Co1 Fe1 Si2 Sn2 (C2) / r2SCAN (remark: doubtful: the cell and its end members may not have kept one structure) / ΔE_mix vs. I422 FeCoSn₄ and I422 FeCoSi₄ 203.3 meV/atom